{"compound": "monoclinic hafnium oxide", "space_group": "P2_1/c", "system": "iron incorporated on the hafnium sublattice, total magnetization (μB): 6 for q = +2, 5 for q = +1", "method": "r2SCAN", "remark": "the same atoms are lower as another defect; the spin is unsure; one charge would lose its carrier to a band; the host also self-traps holes; from an extrapolated curve; such barriers missed their lab check, and real ones can be far lower", "classical hole-capture energy barrier from the crossing of the configuration-coordinate curves, initial charge +1 [eV]": 0.31, "Marcus hole-capture barrier, q = +1 [eV]": 0.31}
{"compound": "β-silicon nitride", "space_group": "P6_3/m", "system": "interstitial nitrogen, spin magnetic moments of 1 and 0 μB in charge states 0 and -1, respectively, metastable in charge state -1", "method": "r2SCAN", "remark": "such barriers missed their lab check, and real ones can be far lower", "classical electron capture barrier at charge 0 from the configuration coordinate diagram [eV]": 1.05, "electron capture barrier from Marcus theory (initial charge state 0) [eV]": 0.87, "Marcus hole-capture barrier, q = -1 [eV]": 0.43}